| compound | symmetry | theory | result |
|---|---|---|---|
| FrClO4 | P42/nmc | r²SCAN shifted to the HSE06 gap | direct optical absorption onset E_onset at 1 μm⁻¹ 8.74 eV; theoretical optical absorption onset relative to Eg 1.45 eV; direct optical absorption onset E_onset at 10 μm⁻¹ 8.90 eV; 589 nm absorption coefficient due to k-conserving transitions 0.00 per μm; theoretical maximum power conversion efficiency of a 0.5 μm thick solar cell from direct absorption 0.0 % |
| MgMnIr₄Ga₂ | P4/mmm, no. 123 | r2SCAN meta-GGA | average Bader volume per Mg atom 4.6 Å^3; average Bader volume per Mn atom 9.1 Å^3; average Bader volume per Ir atom 19.3 Å^3; average Bader volume per Ga atom 10.2 Å^3 |
| C8H24O4P2S | P42/nmc | r²SCAN+rVV10 | electron effective mass 2.60 m_e |
| V₃O₅F | P2₁, no. 4 | r²SCAN+U | volume 10.2 Å3/atom |
| ZrPt₈Al₂ | Immm, no. 71 | r2SCAN meta-GGA | Fermi-level DOS including spin-orbit effects 0.56 per eV per atom; cohesive energy per atom with spin-orbit coupling (SOC) 5.70 eV per atom |
| Sc₆C₂O₂N | C2/m, no. 12 | r2SCAN meta-GGA | nearest-neighbour bond length d(Sc–N) 2.17 Å; nearest-neighbour bond length d(Sc–C) 2.21 Å; nearest-neighbour bond length d(Sc–O) 2.29 Å |
| ZnCrSF₅ | P1, no. 1 | r²SCAN+U shifted to the HSE06 gap | refractive index at 589 nm nearly parallel to a* 1.60; real part of the refractive index at 589 nm with the electric field 7° off the b axis 1.64; principal index of refraction at λ = 589 nm with vibration direction 21° from c 1.83 |
| RuRh₃In₄ | P4/mmm, no. 123 | r2SCAN meta-GGA | average Bader volume per Ru atom 17.9 Å^3; average Bader volume per Rh atom 18.0 Å^3; average Bader volume per In atom 14.9 Å^3 |
| HfTa₂Ga | Cmcm, no. 63 | r2SCAN meta-GGA | volume-normalized absorption cross section of a small nanosphere in water (400–700 nm) 17 μm²/μm³; volume-normalized absorption cross section of a small nanosphere in water (700–1350 nm) 5.2 μm²/μm³ |
| Ba₂RhPd₄Sb₃ | P-4m2, no. 115 | r2SCAN meta-GGA | occupation n_5s per Sb atom 1.7; centre of gravity of the occupied Sb 5s states with respect to the Fermi energy -9.66 eV; occupation n_5p per Sb atom 3.8; centre of gravity of the occupied Sb 5p states with respect to the Fermi energy -3.11 eV |
| La₈Sn₃Te₄S | R-3m, no. 166 | r²SCAN+rVV10 | volume 33.6 Å3/atom |
| VRuIr6 | P4/mmm | r2SCAN meta-GGA | modulus of rigidity 231 GPa; Young's modulus E 571 GPa; ν 0.23; calculated density 19.4 g/cm^3; bulk modulus (K) 358 GPa; universal anisotropy index (5G_V/GR + KV/KR − 6) 0.22 |
| Sr3CeFe2O9 | P-3m1 | r²SCAN+U | plasma frequency ωp 1.54 eV; square root of the mean-square Fermi velocity 4.22 ×10⁵ m/s; ρλ 92.1 ×10⁻¹⁶ Ω m²; minimum plasma energy ħω_p 1.37 eV; max. plasma freq. 1.62 eV; ρλ along the most favorable axis 84.2 ×10⁻¹⁶ Ω m² |
| Y₃Au | Cmcm, no. 63 | r2SCAN meta-GGA | average Bader charge of Y 0.91 e; average Bader charge of Au -2.73 e |
| Pb₂B₂O₅ | P1, no. 1 | r2SCAN meta-GGA | Eg (r2SCAN, no SOC) 3.10 eV |
| ZrW₄Mo₅ | P4/mmm, no. 123 | r2SCAN meta-GGA | reflectance (λ = 450 nm) 54 %; reflectance (λ = 550 nm) 59 %; reflectance (λ = 633 nm) 64 %; reflectance (λ = 650 nm) 64 % |
| BaMn₂V₂O₈ | I4₁/acd, no. 142 | HSE06 hybrid DFT | theoretical band-gap energy 3.49 eV |
| Sc2Nb4Ga3C3 | C2/c | r2SCAN meta-GGA | volume 15.1 Å3/atom |
| Ca₂SbAs₂ | P4/mbm, no. 127 | r²SCAN+rVV10 | unscreened Drude plasma energy 3.15 eV; minimum unscreened plasma energy over polarizations 2.26 eV; lowest plasmon energy 1.68 eV; width of the transparency window above the plasmon 0.11 eV; −ε′/ε″ (633 nm) 0.08; percentage of solar radiation absorbed by an opaque slab 42 % |
| V₆WGe | Amm2, no. 38 | r2SCAN meta-GGA | plasma frequency ωp 3.48 eV; square root of the mean-square Fermi velocity 2.54 ×10⁵ m/s; ρλ 11.4 ×10⁻¹⁶ Ω m²; minimum plasma energy ħω_p 2.86 eV; max. plasma freq. 4.15 eV; ρλ along the most favorable axis 8.27 ×10⁻¹⁶ Ω m² |
| Sr₂Ni₃PdGe₄ | P-4m2, no. 115 | r2SCAN meta-GGA | modulus of rigidity 43.3 GPa; Young's modulus E 113 GPa; ν 0.30; calculated density 6.97 g/cm^3; bulk modulus (K) 93.4 GPa; universal anisotropy index (5G_V/GR + KV/KR − 6) 0.59 |
| CsBaAs₃ | C2/m, no. 12 | r²SCAN+rVV10 | enthalpy of formation -0.85 eV per atom |
| Ca₂Au₅Ga₃ | Cmc2₁, no. 36 | r2SCAN meta-GGA | enthalpy of formation -0.56 eV per atom |
| HfPd5Zn4 | P4/mmm | r2SCAN meta-GGA | occupation n_5d per Hf atom 3.0; centre of gravity of the occupied Hf 5d states with respect to the Fermi energy -2.64 eV; occupation n_4d per Pd atom 9.5; centre of gravity of the occupied Pd 4d states with respect to the Fermi energy -3.50 eV; occupation n_3d per Zn atom 10; centre of gravity of the occupied Zn 3d states with respect to the Fermi energy -7.53 eV |